DFT results

tetragonal (P42/nmc) phase of HfO<sub>2</sub> doped with La on 6.25% of cation sites, with 1.56% of the O sites vacant for charge compensation, in-plane lattice fixed to the polar phase's (111) plane at 0% biaxial strain, most stable orientation of this phase, one Hf<sub>30</sub>La<sub>2</sub>O<sub>63</sub> special quasirandom structure | LDA (remark: not checked against measurements; the tetragonal cell is distorted, and is tetragonal only on average) | smallest pseudocubic lattice constant 5.062 angstrom | intermediate pseudo-cubic cell parameter 5.071 angstrom | longest pseudocubic axis 5.111 angstrom
tetragonal polymorph of HfO<sub>2</sub> (P42/nmc) with 12.5% of its cation sites taken by La and 6.25% by Mo, fully relaxed, single Hf<sub>26</sub>La<sub>4</sub>Mo<sub>2</sub>O<sub>64</sub> SQS | LDA (remark: not checked against measurements; the tetragonal cell is distorted, and is tetragonal only on average) | smallest pseudocubic lattice constant 5.084 angstrom | intermediate pseudo-cubic cell parameter 5.095 angstrom | longest pseudocubic axis 5.227 angstrom